{"compound": "trigonal Pt₂Co", "space_group": "#164", "method": "DFT-r2SCAN", "total magnetic moment per atom [μB/atom]": 0.00}